Computed values

Compound & Case & Theory & Mean 2D Young's modulus [N/m] \\
\hline
WSSe & free-standing 2D crystal & MACE-MPA-0 (machine-learned potential) & 122.6 \\